Relaxed structures from a DFT study of Rh on Zr's site in HfZrO4 (P21)

They can include metastable forms and reference structures, such as a clean host or a free molecule. Learned potentials proposed many of the starting structures, and made any amorphous part.

A periodic cell (Hf32O128RhZr31, charge +2, atomic moments summing to 2.8 μB), relaxed in r2SCAN:
192
Lattice="10.1016 -10.1551 -0.0009 -10.1016 -10.1551 0.0009 -10.097 0 -10.5312" pbc="T T T"
Hf -19.028 -10.214 -10.467
Hf -13.981 -15.219 -10.357
Hf -8.947 -15.217 -10.361
Hf -13.961 -10.173 -10.36
Hf -8.933 -10.153 -10.365
Hf -3.892 -10.153 -10.367
Hf -13.983 -5.065 -10.367
Hf -8.94 -5.068 -10.357
O -7.961 -17.141 -9.874
O -12.944 -11.955 -9.832
O -7.906 -11.95 -9.836
O -2.851 -11.943 -9.828
O -12.994 -6.874 -9.83
O -7.899 -6.858 -9.827
O -2.81 -6.84 -9.826
O -7.88 -1.763 -9.824
O -10.214 -19.014 -9.403
O -10.324 -14.003 -9.333
O -5.258 -13.956 -9.319
O -15.361 -8.905 -9.324
O -10.299 -8.879 -9.345
O -5.248 -8.879 -9.338
O -10.309 -3.783 -9.324
O -5.251 -3.808 -9.336
O -0.175 -11.385 -9.156
O -5.323 -16.52 -9.132
O -15.307 -11.444 -9.116
O -10.29 -11.431 -9.133
O -5.228 -11.417 -9.13
O -10.306 -6.335 -9.11
O -5.231 -6.342 -9.132
O -10.142 -16.546 -8.957
O -7.93 -19.596 -8.612
O -13.001 -14.534 -8.604
O -7.946 -14.527 -8.633
O -2.912 -14.525 -8.611
O -13 -9.425 -8.612
O -7.95 -9.445 -8.612
O -2.868 -9.414 -8.646
O -7.956 -4.345 -8.606
Rh -8.868 -17.951 -8.334
Zr -13.937 -12.723 -8.056
Zr -8.925 -12.674 -8.065
Zr -3.854 -12.668 -8.059
Zr -13.981 -7.605 -8.071
Zr -8.926 -7.596 -8.069
Zr -3.882 -7.59 -8.064
Zr -8.924 -2.512 -8.068
Zr -6.235 -15.15 -7.762
Zr -1.19 -10.114 -7.754
Zr -11.28 -15.231 -7.66
Zr -16.243 -10.194 -7.706
Zr -11.281 -10.131 -7.739
Zr -6.238 -10.141 -7.738
Zr -6.251 -5.066 -7.737
Zr -11.295 -5.043 -7.721
O -7.535 -17.161 -7.283
O -12.261 -11.953 -7.186
O -7.203 -11.994 -7.2
O -2.141 -11.958 -7.201
O -12.317 -6.867 -7.17
O -7.221 -6.901 -7.184
O -2.197 -6.898 -7.18
O -7.214 -1.812 -7.183
O 0.225 -8.697 -6.853
O -4.868 -13.958 -6.679
O -9.921 -13.905 -6.668
O -14.962 -8.883 -6.659
O -9.93 -8.854 -6.678
O -4.853 -8.881 -6.676
O -9.929 -3.758 -6.661
O -4.899 -3.799 -6.67
O -5.036 -16.511 -6.487
O -14.952 -11.421 -6.458
O -9.9 -11.386 -6.478
O -4.851 -11.419 -6.468
O 0.2 -11.334 -6.482
O -9.934 -6.316 -6.457
O -4.87 -6.334 -6.461
O -0.012 -6.184 -6.267
O -7.264 -14.507 -6
O -2.224 -14.458 -5.967
O -12.303 -9.401 -5.971
O -7.248 -9.409 -5.973
O -2.15 -9.419 -5.989
O 2.861 -9.432 -5.996
O -7.272 -4.325 -5.963
O -2.251 -4.263 -5.978
Hf -6.245 -17.822 -5.383
Hf -11.271 -12.665 -5.441
Hf -6.226 -12.688 -5.441
Hf -1.169 -12.663 -5.438
Hf -11.288 -7.603 -5.437
Hf -6.229 -7.61 -5.435
Hf -1.185 -7.578 -5.414
Hf -6.231 -2.544 -5.43
Hf -8.95 -15.207 -5.085
Hf -3.9 -15.241 -5.112
Hf -13.958 -10.156 -5.085
Hf 1.215 -10.166 -5.081
Hf -8.927 -10.139 -5.106
Hf -3.86 -10.145 -5.111
Hf -8.94 -5.067 -5.088
Hf -3.895 -5.058 -5.096
O -2.887 -17.031 -4.587
O -7.897 -11.948 -4.571
O -2.84 -11.934 -4.565
O 2.2 -11.947 -4.556
O -7.907 -6.869 -4.559
O 2.193 -6.868 -4.615
O -2.849 -6.835 -4.556
O -2.841 -1.771 -4.551
O -5.253 -13.961 -4.082
O -0.213 -13.95 -4.061
O -10.301 -8.875 -4.086
O -5.236 -8.88 -4.077
O -0.155 -8.881 -4.133
O 4.845 -8.881 -4.066
O -5.26 -3.8 -4.062
O -0.219 -3.795 -4.064
O -5.253 -16.502 -3.861
O -10.275 -11.415 -3.878
O -5.223 -11.419 -3.871
O -0.173 -11.417 -3.866
O 4.867 -11.418 -3.862
O -5.247 -6.341 -3.858
O -0.193 -16.495 -3.846
O -0.163 -6.351 -3.764
O -2.916 -14.54 -3.361
O -2.874 -9.417 -3.37
O 2.184 -9.436 -3.355
O -2.905 -19.584 -3.344
O -7.943 -14.512 -3.336
O 2.145 -14.524 -3.335
O -7.937 -9.434 -3.346
O -2.91 -4.364 -3.338
Zr -3.894 -17.749 -2.8
Zr -8.92 -12.695 -2.811
Zr -3.866 -12.692 -2.808
Zr 1.172 -12.687 -2.788
Zr -8.925 -7.609 -2.806
Zr -3.865 -7.594 -2.811
Zr 1.177 -7.612 -2.777
Zr -3.877 -2.534 -2.796
Zr -6.242 -15.215 -2.464
Zr -1.202 -15.212 -2.472
Zr -11.302 -10.159 -2.511
Zr -6.227 -10.158 -2.492
Zr -1.19 -10.151 -2.482
Zr 3.868 -10.158 -2.453
Zr -6.247 -5.066 -2.466
Zr -1.193 -5.069 -2.461
O -2.172 -17.067 -1.946
O -7.225 -11.968 -1.916
O -2.158 -11.986 -1.929
O 2.888 -11.993 -1.918
O -7.233 -6.899 -1.887
O -2.176 -6.903 -1.906
O 2.887 -6.897 -1.931
O -2.17 -1.828 -1.925
O -9.935 -8.905 -1.453
O -4.879 -13.953 -1.409
O 0.183 -13.969 -1.393
O -4.875 -8.879 -1.407
O 0.161 -8.883 -1.426
O 5.229 -8.884 -1.404
O -4.891 -3.805 -1.395
O 0.168 -3.808 -1.4
O -4.858 -16.496 -1.195
O -9.921 -11.441 -1.231
O -4.858 -11.418 -1.203
O 0.191 -11.422 -1.204
O 5.238 -11.424 -1.195
O -4.852 -6.34 -1.209
O 0.18 -6.348 -1.16
O 0.148 -16.504 -1.146
O -2.219 -14.479 -0.719
O 2.836 -14.509 -0.683
O -7.251 -9.416 -0.694
O -2.211 -9.42 -0.709
O 2.833 -9.403 -0.707
O 7.904 -9.419 -0.709
O -2.225 -4.326 -0.691
O 2.835 -4.322 -0.698
Hf -1.234 -17.793 -0.226
Hf -6.217 -12.698 -0.173
Hf -1.178 -12.695 -0.171
Hf 3.864 -12.689 -0.168
Hf -6.17 -7.641 -0.209
Hf -1.195 -7.612 -0.166
Hf 3.866 -7.607 -0.169
Hf -1.195 -2.541 -0.175

A periodic cell (Hf32O128RhZr31, charge -5), relaxed in r2SCAN:
192
Lattice="10.1016 -10.1551 -0.0009 -10.1016 -10.1551 0.0009 -10.097 0 -10.5312" pbc="T T T"
Hf -13.934 -10.171 -10.386
Hf -8.907 -10.106 -10.362
Hf -13.935 -15.235 -10.334
Hf -8.924 -15.172 -10.296
Hf -19.043 -10.121 -10.269
Hf -3.848 -10.149 -10.345
Hf -13.968 -5.101 -10.348
Hf -8.891 -5.042 -10.336
O -2.871 -11.969 -9.865
O -7.948 -1.973 -9.936
O -12.94 -11.974 -9.833
O -7.877 -11.86 -9.844
O -12.87 -6.861 -9.807
O -7.875 -6.869 -9.819
O -2.869 -6.913 -9.846
O -7.534 -16.511 -9.701
O -5.21 -13.955 -9.401
O -0.421 -8.983 -9.36
O -15.174 -8.913 -9.352
O -10.368 -16.377 -9.28
O -10.282 -13.859 -9.313
O -5.256 -8.878 -9.336
O -10.265 -8.834 -9.31
O -10.274 -3.804 -9.329
O -5.22 -3.805 -9.335
O -0.262 -11.475 -9.173
O -15.343 -11.427 -9.163
O -5.237 -11.421 -9.113
O -10.282 -11.348 -9.143
O -10.237 -6.316 -9.106
O -5.22 -6.338 -9.11
O -5.067 -16.497 -9.036
Rh -7.988 -18.312 -8.749
O -12.973 -14.536 -8.591
O -2.846 -14.5 -8.605
O -7.92 -14.29 -8.613
O -12.921 -9.468 -8.616
O -2.941 -9.488 -8.574
O -7.932 -9.416 -8.595
O -7.932 -4.392 -8.578
O 1.82 -10.167 -8.328
Zr -13.959 -12.677 -8.059
Zr -3.857 -12.696 -8.067
Zr -8.926 -12.597 -8.054
Zr -3.84 -7.626 -8.061
Zr -8.875 -2.435 -8.096
Zr -13.916 -7.623 -8.025
Zr -8.891 -7.575 -8.049
Zr -6.353 -15.333 -7.801
Zr -16.409 -10.12 -7.784
Zr -11.203 -15.278 -7.739
Zr -11.258 -10.11 -7.711
Zr -6.217 -10.125 -7.73
Zr -1.091 -10.066 -7.722
Zr -11.244 -5.031 -7.737
Zr -6.214 -5.046 -7.722
O -12.244 -11.953 -7.196
O -2.154 -11.99 -7.19
O -7.217 -11.896 -7.164
O -12.194 -6.892 -7.182
O -7.181 -6.898 -7.178
O -2.171 -6.914 -7.192
O -7.096 -1.984 -7.211
O -7.233 -16.896 -6.995
O -4.886 -13.966 -6.704
O -9.913 -13.896 -6.686
O -14.958 -8.866 -6.658
O -4.887 -8.864 -6.659
O -9.88 -3.777 -6.677
O -4.842 -3.8 -6.667
O -9.894 -8.846 -6.647
O -14.919 -11.406 -6.474
O -4.84 -11.407 -6.469
O 0.206 -11.425 -6.465
O 0.14 -8.894 -6.504
O -9.866 -6.315 -6.453
O -4.781 -16.514 -6.433
O -9.907 -11.373 -6.448
O -4.839 -6.331 -6.445
O 0.024 -6.199 -6.304
O -2.179 -14.485 -5.965
O -7.274 -14.406 -5.962
O -12.3 -9.368 -5.963
O -7.25 -9.377 -5.95
O -2.252 -9.385 -5.98
O -2.22 -4.282 -5.962
O 2.906 -9.456 -5.921
O -7.202 -4.378 -5.93
Hf -6.238 -17.754 -5.474
Hf -6.217 -12.692 -5.467
Hf -1.157 -12.674 -5.461
Hf -11.273 -12.688 -5.443
Hf -11.248 -7.581 -5.424
Hf -6.205 -7.589 -5.42
Hf -1.135 -7.608 -5.433
Hf -6.197 -2.528 -5.438
Hf -8.905 -15.239 -5.105
Hf -3.878 -15.22 -5.12
Hf -13.99 -10.122 -5.106
Hf -8.912 -10.13 -5.074
Hf -3.865 -10.142 -5.098
Hf 1.153 -10.088 -5.128
Hf -3.848 -5.069 -5.085
Hf -8.903 -5.044 -5.091
O -2.814 -17.008 -4.551
O 2.208 -11.977 -4.591
O -7.884 -11.919 -4.564
O -2.828 -11.942 -4.567
O -2.845 -1.777 -4.57
O -7.888 -6.864 -4.55
O -2.845 -6.852 -4.536
O 2.216 -6.861 -4.495
O -5.226 -13.95 -4.083
O -0.176 -13.936 -4.076
O -10.284 -8.857 -4.055
O -5.233 -8.869 -4.067
O -5.222 -3.799 -4.062
O -0.176 -3.791 -4.071
O -0.21 -8.85 -3.98
O 4.879 -8.864 -4.042
O -0.169 -16.471 -3.871
O -10.279 -11.401 -3.87
O -5.208 -11.429 -3.878
O -0.165 -11.396 -3.87
O 4.876 -11.399 -3.87
O -5.198 -16.482 -3.845
O -5.24 -6.341 -3.84
O -0.15 -6.333 -3.772
O -2.873 -19.581 -3.361
O -7.929 -14.514 -3.318
O -2.868 -14.511 -3.346
O 2.169 -14.53 -3.337
O -2.89 -9.451 -3.327
O -7.936 -9.443 -3.324
O 2.159 -9.432 -3.34
O -2.868 -4.348 -3.331
Zr -3.829 -17.75 -2.784
Zr -8.911 -12.663 -2.799
Zr -3.847 -12.681 -2.809
Zr 1.216 -12.663 -2.812
Zr -8.91 -7.578 -2.781
Zr -3.875 -7.591 -2.763
Zr 1.205 -7.586 -2.767
Zr -3.866 -2.514 -2.802
Zr -6.217 -15.214 -2.472
Zr -1.161 -15.204 -2.462
Zr -6.21 -10.169 -2.483
Zr -1.159 -10.116 -2.467
Zr 3.881 -10.104 -2.477
Zr -1.167 -5.056 -2.451
Zr -11.272 -10.124 -2.443
Zr -6.229 -5.091 -2.405
O -7.144 -12.072 -1.985
O -2.119 -17.03 -1.91
O -2.143 -11.966 -1.929
O 2.901 -11.924 -1.945
O -7.203 -6.968 -1.866
O -2.138 -6.908 -1.908
O 2.926 -6.894 -1.904
O -2.154 -1.829 -1.931
O -4.842 -13.964 -1.414
O 0.161 -13.909 -1.419
O -4.847 -8.909 -1.416
O 0.208 -8.863 -1.372
O 5.238 -8.857 -1.401
O -9.921 -8.839 -1.399
O -4.868 -3.791 -1.427
O 0.205 -3.789 -1.397
O -4.824 -16.486 -1.19
O 0.289 -16.454 -1.233
O -9.907 -11.394 -1.235
O -4.809 -11.438 -1.229
O 0.216 -11.387 -1.204
O 5.247 -11.399 -1.205
O -4.83 -6.331 -1.188
O 0.221 -6.319 -1.158
O 2.806 -14.366 -0.768
O -2.188 -14.471 -0.696
O -7.172 -9.657 -0.714
O -2.163 -9.401 -0.694
O 2.859 -9.369 -0.705
O 7.861 -9.411 -0.748
O 2.903 -4.386 -0.683
O -2.185 -4.343 -0.69
Hf -6.206 -12.698 -0.19
Hf -1.152 -12.664 -0.177
Hf 3.88 -12.672 -0.172
Hf -1.142 -7.589 -0.153
Hf 3.909 -7.586 -0.163
Hf -1.159 -2.52 -0.166
Hf -1.088 -17.726 -0.113
Hf -6.336 -7.788 -0.051

A periodic cell (Hf32O128RhZr31, charge -4, atomic moments summing to 1 μB), relaxed in r2SCAN:
192
Lattice="10.1016 -10.1551 -0.0009 -10.1016 -10.1551 0.0009 -10.097 0 -10.5312" pbc="T T T"
Hf -13.953 -10.16 -10.369
Hf -8.913 -10.102 -10.36
Hf -13.938 -15.235 -10.333
Hf -8.95 -15.155 -10.307
Hf -19.074 -10.188 -10.34
Hf -3.847 -10.145 -10.345
Hf -13.975 -5.092 -10.343
Hf -8.898 -5.04 -10.337
O -7.974 -1.994 -9.951
O -2.881 -11.972 -9.86
O -12.95 -11.963 -9.829
O -7.881 -11.858 -9.838
O -12.89 -6.859 -9.804
O -7.878 -6.866 -9.822
O -2.873 -6.912 -9.849
O -7.602 -16.54 -9.749
O -5.226 -13.957 -9.382
O -0.277 -8.949 -9.375
O -10.39 -16.366 -9.289
O -10.292 -13.848 -9.306
O -15.231 -8.916 -9.328
O -5.245 -8.879 -9.332
O -10.274 -8.831 -9.308
O -10.284 -3.803 -9.325
O -5.226 -3.81 -9.333
O -0.272 -11.466 -9.175
O -15.352 -11.436 -9.154
O -5.104 -16.504 -9.052
O -5.231 -11.416 -9.105
O -10.288 -11.342 -9.139
O -10.246 -6.314 -9.107
O -5.223 -6.339 -9.109
Rh -8.027 -18.242 -8.57
O -12.978 -14.535 -8.59
O -2.859 -14.5 -8.6
O -7.927 -14.301 -8.613
O -12.944 -9.455 -8.608
O -2.893 -9.461 -8.595
O -7.934 -9.413 -8.593
O -7.937 -4.391 -8.577
O 1.884 -10.154 -8.417
Zr -13.959 -12.685 -8.056
Zr -3.851 -12.684 -8.058
Zr -8.932 -12.594 -8.053
Zr -3.841 -7.62 -8.061
Zr -8.883 -2.443 -8.095
Zr -13.928 -7.612 -8.02
Zr -8.896 -7.572 -8.049
Zr -6.327 -15.276 -7.792
Zr -16.387 -10.146 -7.75
Zr -11.205 -15.273 -7.737
Zr -11.267 -10.104 -7.71
Zr -6.222 -10.125 -7.726
Zr -1.075 -10.054 -7.724
Zr -11.25 -5.03 -7.733
Zr -6.219 -5.048 -7.718
O -2.15 -11.97 -7.19
O -12.252 -11.948 -7.192
O -7.217 -11.906 -7.162
O -12.205 -6.889 -7.179
O -7.185 -6.9 -7.175
O -2.168 -6.912 -7.192
O -7.11 -1.98 -7.204
O -7.176 -16.935 -7.079
O -4.888 -13.956 -6.699
O -9.909 -13.893 -6.677
O -4.88 -8.866 -6.659
O -9.887 -3.771 -6.674
O -4.849 -3.798 -6.661
O -14.952 -8.862 -6.647
O -9.898 -8.843 -6.647
O -14.935 -11.4 -6.469
O -4.844 -11.405 -6.458
O 0.214 -11.414 -6.474
O 0.157 -8.889 -6.517
O -9.873 -6.31 -6.453
O -4.781 -16.498 -6.433
O -9.914 -11.368 -6.446
O -4.841 -6.33 -6.442
O 0.033 -6.201 -6.313
O -2.185 -14.47 -5.966
O -7.262 -14.435 -5.962
O -12.301 -9.369 -5.956
O -2.241 -9.389 -5.98
O -2.223 -4.278 -5.961
O 2.904 -9.464 -5.915
O -7.249 -9.38 -5.944
O -7.209 -4.375 -5.927
Hf -6.229 -17.75 -5.471
Hf -6.221 -12.687 -5.457
Hf -1.159 -12.663 -5.459
Hf -11.28 -12.683 -5.441
Hf -11.251 -7.578 -5.423
Hf -6.208 -7.588 -5.418
Hf -1.135 -7.604 -5.436
Hf -6.207 -2.532 -5.428
Hf -8.92 -15.227 -5.104
Hf -3.876 -15.211 -5.113
Hf -13.991 -10.12 -5.1
Hf -8.915 -10.13 -5.073
Hf -3.865 -10.136 -5.095
Hf 1.151 -10.089 -5.114
Hf -3.85 -5.067 -5.082
Hf -8.912 -5.041 -5.089
O 2.2 -11.974 -4.584
O -7.894 -11.93 -4.565
O -2.837 -11.938 -4.566
O -2.848 -1.77 -4.564
O -2.817 -17 -4.547
O -7.889 -6.862 -4.548
O -2.842 -6.851 -4.534
O 2.213 -6.86 -4.528
O -5.23 -13.941 -4.079
O -0.184 -13.93 -4.074
O -10.286 -8.856 -4.055
O -5.238 -8.864 -4.058
O -5.229 -3.797 -4.055
O -0.185 -3.788 -4.068
O 4.874 -8.857 -4.042
O -0.213 -8.847 -3.984
O -5.205 -16.478 -3.851
O -0.172 -16.468 -3.871
O -10.279 -11.401 -3.859
O -5.223 -11.412 -3.861
O -0.173 -11.391 -3.869
O 4.872 -11.397 -3.864
O -5.237 -6.336 -3.833
O -0.148 -6.328 -3.776
O -2.88 -19.575 -3.351
O -7.93 -14.506 -3.322
O -2.876 -14.505 -3.34
O 2.162 -14.525 -3.333
O -7.937 -9.447 -3.314
O -2.898 -9.444 -3.324
O 2.156 -9.428 -3.335
O -2.874 -4.346 -3.329
Zr -3.838 -17.739 -2.784
Zr -8.912 -12.671 -2.803
Zr -3.856 -12.669 -2.804
Zr 1.207 -12.659 -2.807
Zr -8.91 -7.575 -2.784
Zr -3.877 -7.59 -2.764
Zr 1.204 -7.584 -2.77
Zr -3.872 -2.513 -2.797
Zr -6.219 -15.213 -2.472
Zr -1.17 -15.201 -2.464
Zr -11.285 -10.121 -2.453
Zr -6.217 -10.148 -2.459
Zr -1.167 -10.111 -2.462
Zr 3.879 -10.103 -2.47
Zr -1.171 -5.057 -2.453
Zr -6.238 -5.082 -2.408
O -7.172 -12.024 -1.959
O -2.122 -17.033 -1.91
O -2.153 -11.957 -1.926
O 2.896 -11.922 -1.939
O -7.202 -6.963 -1.87
O -2.15 -6.9 -1.903
O 2.925 -6.896 -1.911
O -2.16 -1.825 -1.927
O -4.853 -13.953 -1.412
O 0.153 -13.909 -1.414
O -9.911 -8.854 -1.403
O -4.864 -8.892 -1.395
O 0.2 -8.857 -1.372
O 5.245 -8.855 -1.396
O -4.869 -3.791 -1.416
O 0.196 -3.79 -1.398
O -4.83 -16.48 -1.193
O 0.278 -16.462 -1.236
O -9.92 -11.409 -1.226
O -4.829 -11.424 -1.214
O 0.209 -11.384 -1.202
O 5.243 -11.396 -1.199
O -4.854 -6.332 -1.165
O 0.214 -6.319 -1.159
O 2.803 -14.365 -0.763
O -2.195 -14.465 -0.695
O -7.216 -9.56 -0.655
O -2.179 -9.396 -0.689
O 2.858 -9.367 -0.7
O 7.886 -9.416 -0.727
O 2.895 -4.383 -0.691
O -2.194 -4.343 -0.686
Hf -6.21 -12.706 -0.184
Hf -1.165 -12.656 -0.174
Hf 3.872 -12.669 -0.169
Hf -1.152 -7.585 -0.15
Hf 3.906 -7.586 -0.16
Hf -1.182 -2.534 -0.162
Hf -1.095 -17.723 -0.119
Hf -6.316 -7.713 -0.038

A periodic cell (Hf16O64RhZr15, charge +3, net moment 2 μB), relaxed in HSE06 with forces of up to 0.13 eV/Å left:
96
Lattice="-0.0046 0 10.5321 10.0993 0 5.2652 -0.0023 10.1551 5.266" pbc="T T T"
O 2.122 0.908 1.948
Rh 1.071 2.451 2.403
O 2.603 3.163 3.36
O 0.217 1.346 3.773
O 5.241 1.268 3.854
O 0.167 6.329 3.86
O 0.232 3.774 3.957
O 2.839 5.835 4.509
O 2.901 0.69 4.566
O 7.943 0.723 4.567
Hf 3.915 2.459 5.176
Hf 1.186 5.098 5.434
O 2.223 3.298 5.919
O 7.253 3.298 5.969
O 2.235 8.46 6.022
O 4.895 1.252 6.492
O 9.931 1.337 6.512
O 4.858 6.336 6.466
O 4.873 3.785 6.697
O 7.241 0.734 7.182
O 2.218 0.76 7.182
O 2.185 5.831 7.154
O 7.214 5.792 7.169
Zr 1.177 2.527 7.713
Zr 6.262 2.55 7.732
Zr 1.179 7.644 7.729
Zr 6.243 7.602 7.736
Zr 3.866 5.086 8.059
Zr 8.895 5.083 8.074
Zr 3.894 10.136 8.084
O 7.937 3.274 8.617
O 7.926 8.338 8.616
O 2.859 8.368 8.626
O 2.824 3.284 8.684
O 0.174 1.273 9.089
O 5.24 1.275 9.129
O 5.22 6.347 9.124
O 0.183 6.37 9.121
O 5.25 3.808 9.307
O 0.18 8.927 9.331
O 5.23 8.896 9.318
O 0.172 3.816 9.356
O 7.949 0.743 9.827
O 2.844 0.763 9.839
O 2.848 5.825 9.811
O 7.905 5.803 9.812
Hf 3.969 2.485 10.306
Hf 8.909 2.539 10.361
Hf 3.877 7.622 10.36
Hf 8.924 7.618 10.361
Hf 6.226 5.084 10.688
Hf 1.144 5.165 10.653
Hf 1.225 10.114 10.716
Hf 6.251 10.127 10.705
O 7.192 3.271 11.232
O 7.246 8.346 11.248
O 2.201 8.336 11.27
O 2.152 3.247 11.39
O 4.865 1.245 11.749
O 9.948 1.256 11.69
O 9.914 6.369 11.747
O 4.855 6.347 11.754
O 4.732 3.779 11.94
O 9.918 3.811 11.91
O 9.925 8.925 11.933
O 4.88 8.881 11.955
O 2.173 5.77 12.416
O 7.211 5.792 12.442
O 7.238 0.751 12.46
Zr 6.205 2.538 12.983
Zr 1.188 7.595 13.023
Zr 6.247 7.628 13.008
Zr 8.899 5.1 13.325
Zr 3.896 5.185 13.315
Zr 3.876 10.129 13.337
Zr 8.9 10.152 13.33
O 7.882 3.287 13.871
O 2.867 8.342 13.894
O 7.927 8.352 13.883
O 5.237 6.366 14.389
O 5.081 3.807 14.572
O 0.196 8.881 14.594
O 5.231 8.895 14.61
O 7.893 5.829 15.07
Hf 8.87 2.526 15.573
Hf 8.915 7.625 15.63
Hf 3.881 7.633 15.654
Hf 1.157 10.148 15.931
Hf 6.21 5.074 15.958
Hf 6.254 10.136 15.986
O 7.263 8.374 16.527
O 9.88 6.306 17
O 9.992 3.745 17.241
O 4.889 8.875 17.228
O 9.942 8.855 17.228
Zr 8.914 10.131 18.566

A periodic cell (Hf16O64RhZr15, charge +2, net moment 3 μB), relaxed in HSE06 with forces of up to 0.15 eV/Å left:
96
Lattice="-0.0046 0 10.5321 10.0993 0 5.2652 -0.0023 10.1551 5.266" pbc="T T T"
O 2.185 0.75 1.936
Rh 1.221 2.337 2.184
O 2.478 3.134 3.228
O 0.204 1.466 3.64
O 5.265 1.263 3.869
O 0.18 6.396 3.866
O 2.888 0.721 4.528
O 7.933 0.722 4.535
O 2.843 5.802 4.526
Hf 3.877 2.468 5.189
Hf 1.156 5.106 5.468
O 2.201 3.292 5.931
O 7.26 3.299 5.983
O 2.216 8.381 5.986
O 10.017 1.294 6.375
O 4.887 1.256 6.484
O 4.864 6.327 6.46
O 4.872 3.787 6.702
O 2.234 0.75 7.168
O 7.273 0.769 7.152
O 2.181 5.843 7.208
O 7.211 5.776 7.181
Zr 1.189 2.532 7.737
Zr 1.178 7.641 7.737
Zr 6.274 7.565 7.737
Zr 6.244 2.562 7.753
Zr 8.922 0.03 8.047
Zr 3.855 5.085 8.068
Zr 8.933 5.066 8.141
Zr 3.981 10.103 8.103
O 2.851 3.28 8.635
O 7.884 3.285 8.633
O 2.876 8.358 8.62
O 7.921 8.372 8.61
O 0.158 1.263 9.032
O 5.245 1.266 9.128
O 5.199 6.35 9.12
O 0.194 6.377 9.144
O 5.232 3.814 9.332
O 5.244 8.884 9.338
O 0.203 8.97 9.307
O 0.108 3.821 9.421
O 10.059 3.984 9.567
O 2.865 0.728 9.825
O 7.954 0.733 9.799
O 7.846 5.896 9.803
O 2.848 5.796 9.85
Hf 3.916 2.512 10.329
Hf 8.896 2.572 10.395
Hf 3.87 7.6 10.364
Hf 8.92 7.63 10.359
Hf 1.16 5.074 10.719
Hf 6.22 5.096 10.697
Hf 1.24 10.131 10.708
Hf 6.257 10.137 10.712
O 2.114 3.14 11.187
O 7.203 3.311 11.258
O 2.21 8.359 11.254
O 7.256 8.37 11.262
O 9.97 1.262 11.644
O 4.851 1.245 11.754
O 4.857 6.352 11.76
O 9.888 6.374 11.764
O 9.938 8.926 11.919
O 4.76 3.79 11.956
O 4.893 8.88 11.961
O 9.933 3.8 12.08
O 7.242 0.788 12.425
O 2.181 5.797 12.441
O 7.211 5.804 12.455
Zr 6.187 2.558 12.988
Zr 1.181 7.599 13.001
Zr 6.268 7.625 13.018
Zr 3.883 5.174 13.31
Zr 3.89 10.126 13.335
Zr 8.905 5.107 13.36
O 7.831 3.307 13.908
O 2.865 8.341 13.891
O 7.95 8.37 13.88
O 5.234 6.351 14.383
O 0.18 8.891 14.549
O 5.03 3.793 14.584
O 5.242 8.881 14.61
O 7.878 5.859 15.088
Hf 8.853 2.509 15.572
Hf 3.883 7.6 15.642
Hf 8.94 7.628 15.63
Hf 1.179 10.084 15.851
Hf 6.215 5.062 15.97
Hf 6.261 10.139 15.97
O 7.28 8.381 16.526
O 9.891 6.301 17.013
O 4.911 8.857 17.228
O 9.942 8.864 17.198
O 10.071 3.748 17.416
Zr 8.905 10.143 18.528

A periodic cell (Hf16O64RhZr15, charge +1, net moment 2 μB), relaxed in HSE06 with forces of up to 0.20 eV/Å left:
96
Lattice="-0.0046 0 10.5321 10.0993 0 5.2652 -0.0023 10.1551 5.266" pbc="T T T"
O 2.173 0.656 1.939
Rh 1.259 2.36 2.207
O 2.531 3.124 3.228
O 0.234 1.416 3.733
O 5.251 1.267 3.854
O 0.18 6.402 3.858
O 2.85 5.788 4.53
O 2.905 0.707 4.558
O 7.939 0.74 4.555
Hf 3.864 2.474 5.164
Hf 1.206 0.015 5.412
Hf 1.154 5.104 5.459
O 2.193 3.287 5.939
O 7.249 3.298 5.975
O 2.203 8.356 5.969
O 10.015 1.31 6.43
O 4.883 1.263 6.475
O 4.858 6.333 6.463
O 4.867 3.794 6.699
O 2.211 0.743 7.167
O 7.272 0.756 7.162
O 2.17 5.826 7.212
O 7.208 5.78 7.186
Zr 1.186 2.541 7.742
Zr 6.245 2.557 7.744
Zr 1.175 7.644 7.734
Zr 6.261 7.582 7.739
Zr 8.953 0.051 8.065
Zr 3.853 5.084 8.072
Zr 8.937 5.065 8.124
Zr 3.926 10.119 8.082
O 2.861 3.27 8.631
O 7.887 3.275 8.626
O 2.885 8.324 8.611
O 7.922 8.378 8.607
O 0.173 1.28 9.076
O 5.245 1.267 9.115
O 5.202 6.349 9.119
O 0.187 6.372 9.137
O 5.232 3.81 9.333
O 0.196 8.942 9.31
O 5.24 8.884 9.334
O 0.131 3.826 9.395
O 10.072 3.98 9.542
O 2.877 0.715 9.806
O 7.95 0.727 9.812
O 7.852 5.893 9.808
O 2.852 5.785 9.857
Hf 3.914 2.505 10.335
Hf 8.917 2.567 10.38
Hf 3.864 7.608 10.364
Hf 8.925 7.64 10.355
Hf 1.154 5.075 10.727
Hf 6.223 5.093 10.695
Hf 6.252 10.144 10.702
O 2.123 3.139 11.193
O 2.195 8.368 11.238
O 7.247 8.364 11.249
O 7.215 3.307 11.256
O 4.865 1.249 11.737
O 9.947 1.275 11.69
O 4.855 6.35 11.756
O 9.888 6.373 11.758
O 9.923 8.925 11.918
O 4.777 3.791 11.955
O 4.889 8.884 11.953
O 9.932 3.81 12.06
O 7.241 0.768 12.437
O 2.176 5.8 12.445
O 7.209 5.803 12.458
Zr 6.2 2.55 12.989
Zr 1.174 7.62 12.991
Zr 6.265 7.633 13.01
Zr 8.92 0.008 13.291
Zr 3.876 5.157 13.304
Zr 3.878 10.134 13.324
Zr 8.904 5.103 13.356
O 7.851 3.296 13.911
O 2.875 8.326 13.873
O 7.945 8.368 13.876
O 5.229 6.351 14.378
O 5.052 3.796 14.583
O 0.192 8.906 14.558
O 5.241 8.881 14.601
O 7.88 5.848 15.093
Hf 8.889 2.535 15.611
Hf 3.881 7.602 15.632
Hf 8.933 7.631 15.626
Hf 1.196 10.118 15.903
Hf 6.208 5.066 15.971
Hf 6.254 10.139 15.967
O 7.261 8.367 16.518
O 9.892 6.324 17.009
O 4.895 8.865 17.222
O 9.929 8.887 17.195
O 10.028 3.769 17.355
